First-principles data

| Crystal | Space group | Case | Theory | Result |
|---|---|---|---|---|
| orthorhombic Cd1 S1 Se4 Zn4 | Imm2, orthorhombic | arsenic replacing sulfur | r2SCAN, against HSE06's band edges | acceptor ionization energy 0.87 eV; trap depth of the deepest defect level, relative to the nearest band edge 0.87 eV |
| orthorhombic Hg1 O4 Zn3 | Pmn21, orthorhombic | silver replacing zinc | r2SCAN, against HSE06's band edges | acceptor ionization energy 1.22 eV |